[HISS] θ-alumina, missing oxygen atom (v(O)), at the O site with 3 Al neighbors (average distance 1.79 Å), spin moment 1 μB in the +1 charge state and 0 μB in the 0 charge state, with the +1 charge state in a metastable structure (remark: one charge is never the lowest (negative U); this method missed its lab check): transition level above valence band (+1/0) = 3.48 eV, transition level below conduction band (+1/0) = 4.36 eV
[HISS] IGZO (space group P2/m), gallium antisite on the zinc site complexed with interstitial oxygen (Ga(Zn)–O(i)), cation-ordered structure, total magnetic moment 0 μB for q = +1 and 1 μB for q = 0, metastable configuration at q = +1 (remark: one charge is never the lowest (negative U); the pair isn't bound at some charges; this method missed its lab check): transition level above valence band (+1/0) = 2.84 eV, transition level below conduction band (+1/0) = 1.20 eV
[DD-RSH-CAM] Al2SbAs (space group P-4m2), Ti on Al's site, an ordered alloy (remark: spin-orbit coupling matters here, and is left out; less sure for a partly filled d or f shell; this method missed its lab check): transition level above valence band (0/-1) = 1.09 eV, transition level below conduction band (0/-1) = 0.34 eV
[DD-r2SCAN] hafnium oxide (space group Pca2_1), strontium incorporated on the hafnium sublattice complexed with yttrium incorporated on the hafnium sublattice (Sr(Hf)–Y(Hf)), charge-state-specific ground-state geometry (remark: the pair may not be bound; its two charges lie on unlike sites or axes; not checked against measurements): transition level above valence band (-1/-3) = 1.77 eV, pressure coefficient of the transition level's height above the valence band (-1/-3) = 11 meV/GPa, pressure coefficient of the transition level's depth below the conduction band (-1/-3) = 0 meV/GPa
[DD-r2SCAN] rutile titanium dioxide (space group P4_2/mnm), palladium incorporated on the titanium sublattice (Pd(Ti)), net spin moment: 0 μB for charge 0, 1 μB for charge -1 (remark: depends on the cell's size): transition level above valence band (0/-1) = 1.87 eV, transition level below conduction band (0/-1) = 1.61 eV
[DD-PBE0 on r2SCAN geometries] Ru interstitial in a-Y2O3, averaged over the lowest-energy site in each cell (remark: not checked against measurements; a learned potential made the glass; charge or spin leaves the guest in some cells; an electronic state is unsure): transition level above valence band (0/-1) = 4.98 eV
[DFT (r2SCAN)] aluminum nitride, technetium incorporated on the aluminum sublattice (Tc(Al)), total spin moment of 0 μB in the 0 charge state and 1 μB in the -1 charge state, with a metastable structure in the -1 charge state (remark: this method missed its lab check): transition level above valence band (0/-1) = 3.77 eV, transition level below conduction band (0/-1) = 1.14 eV
[DFT (r2SCAN)] MgO (space group Fm-3m), Ni on Mg's site, net spin 0 μB at charge +2 and 1 μB at charge +1 (remark: this method missed its lab check): transition level above valence band (+2/+1) = 0.33 eV, transition level below conduction band (+2/+1) = 5.36 eV
[r2SCAN with HSE06 band edges + a polaron self-interaction correction] InAlP2 (space group P-4m2), Hf on Al's site (remark: spin-orbit coupling matters here, and is left out; less sure for a partly filled d or f shell; this method missed its lab check): transition level above valence band (+1/0) = 1.66 eV, transition level below conduction band (+1/0) = 0.61 eV
[HISS] zinc-blende GaAs (space group F-43m), O on As's site next to interstitial H, net spin 1 μB at charge +1 and 0 μB at charge 0, in a metastable form at charge 0 (remark: one charge is never the lowest (negative U); it has rearranged away from the named sites; this method missed its lab check): transition level above valence band (+1/0) = 0.77 eV, transition level below conduction band (+1/0) = 0.95 eV
[G0W0@r2SCAN + r2SCAN+rVV10 relaxation energies] ordered Mg0.75Cd0.25Te (space group P-43m), platinum in an interstitial position (Pt(i)), ordered alloy (remark: a lower state may be missing; spin-orbit coupling matters here, and is left out; less sure for a partly filled d or f shell; a charge may not be stable; the host's gap may be too narrow; not converged with the cell's size; not checked against measurements): transition level above valence band (+2/+1) = 0.31 eV, transition level above valence band (0/-1) = 3.12 eV, transition level above valence band (-1/-2) = 3.02 eV
[hybrid DFT (HSE06)] wurtzite beryllium oxide (space group P6_3mc), boron incorporated on the beryllium sublattice (B(Be)), net spin moment: 0 μB for charge +1, 1 μB for charge 0 (remark: one charge is never the lowest (negative U)): transition level above valence band (+1/0) = 8.08 eV, transition level below conduction band (+1/0) = 1.48 eV
[r2SCAN with HSE06 band edges] cubic Sc2O3 (space group Ia-3), B on O's site (remark: the host's gap may be too narrow): transition level above valence band (+2/0) = 4.05 eV, transition level below conduction band (+2/0) = 1.64 eV
[hybrid DFT (HSE06)] ordered Hf0.5Zr0.5O2 (space group P-1), selenium incorporated on the oxygen sublattice (Se(O)), ordered alloy, Wyckoff position 2i with 1 Hf, 2 Zr and 1 O neighbors at an average distance of 2.20 Å (remark: the host's gap may be too narrow): transition level above valence band (+4/+2) = 1.65 eV, transition level below conduction band (+4/+2) = 3.80 eV, transition level above valence band (+2/0) = 2.33 eV, transition level below conduction band (+2/0) = 3.11 eV
[DD-PBE0 on r2SCAN geometries] Ti interstitial in a-Al3O3N, averaged over the lowest-energy site in each cell (remark: not checked against measurements; a learned potential made the glass): transition level above valence band (+4/+3) = 2.77 eV, transition level above valence band (+3/+2) = 3.30 eV, transition level above valence band (+2/+1) = 4.12 eV, transition level above valence band (+1/0) = 4.43 eV
[DD-r2SCAN] zinc telluride, tin incorporated on the zinc sublattice (Sn(Zn)), net spin moment: 1 μB for charge +1, 0 μB for charge 0: transition level above valence band (+1/0) = 1.15 eV, transition level below conduction band (+1/0) = 1.34 eV
[HSE06 + a hydrogenic model with r2SCAN's band mass] Aurivillius-phase SrBi2Ta2O9 (space group Cmc21), interstitial Li (remark: a lower state may be missing; the host's gap is unsure; this method missed its lab check): transition level above valence band (+1/0) = 3.76 eV, transition level below conduction band (+1/0) = 0.00 eV
[DFT (r2SCAN)] α-quartz silica (space group P3_221), carbon incorporated on the oxygen sublattice complexed with copper in an interstitial position (C(O)–Cu(i)), total spin moment of 1 μB in the 0 charge state and 0 μB in the -1 charge state, with a metastable structure in the 0 charge state (remark: this method missed its lab check): transition level above valence band (0/-1) = 3.58 eV, transition level below conduction band (0/-1) = 3.03 eV
[DD-RSH-CAM] YAl3N4 (space group Cm), platinum incorporated on the aluminum sublattice (Pt(Al)), ordered compound, not a random alloy, Wyckoff site 2a, 4 × N at d_avg = 1.95 Å (remark: spin-orbit coupling matters here, and is left out; less sure for a partly filled d or f shell): transition level above valence band (+3/+2) = 0.80 eV, transition level below conduction band (+3/+2) = 3.45 eV, transition level above valence band (+2/0) = 1.45 eV, transition level below conduction band (+2/0) = 2.81 eV, transition level above valence band (0/-1) = 2.24 eV, transition level below conduction band (0/-1) = 2.02 eV
[DFT (r2SCAN)] Ni interstitial in a-GeS2, averaged over the lowest-energy site in each cell (remark: not checked against measurements; a learned potential made the glass; the guest binds to a flaw of the glass in some cells; charge or spin leaves the guest in some cells): transition level above valence band (+1/0) = 0.24 eV
[DFT (r2SCAN)] C (space group Fd-3m), B on C's site next to interstitial C, in its lowest form at each charge (remark: the spin is unsure): transition level above valence band (0/-1) = 1.80 eV, pressure coefficient of the transition level's height above the valence band (0/-1) = 6 meV/GPa, pressure coefficient of the transition level's depth below the conduction band (0/-1) = -1 meV/GPa
[r2SCAN with HSE06 band edges] alpha-gallium oxide, silicon incorporated on the oxygen sublattice (Si(O)) (remark: an unsure finite-size correction; the host's gap may be too narrow; the carriers probably lie mostly on the host's atoms): transition level above valence band (+6/+4) = 2.23 eV, transition level below conduction band (+6/+4) = 2.41 eV
[DD-r2SCAN] gallium nitride, iron incorporated on the gallium sublattice complexed with germanium incorporated on the gallium sublattice (Fe(Ga)–Ge(Ga)), charge-state-specific ground-state geometry (remark: its two charges lie on unlike sites or axes; not checked against measurements): transition level above valence band (+1/0) = 2.58 eV, pressure coefficient of the transition level's height above the valence band (+1/0) = 9 meV/GPa, pressure coefficient of the transition level's depth below the conduction band (+1/0) = 29 meV/GPa
[r2SCAN+rVV10 with HSE06 band edges] ordered AlSb0.75As0.25 (space group P-43m), potassium incorporated on the aluminum sublattice (K(Al)), ordered alloy (remark: not converged with the cell's size; spin-orbit coupling matters here, and is left out): transition level above valence band (+1/0) = 0.26 eV, transition level below conduction band (+1/0) = 1.16 eV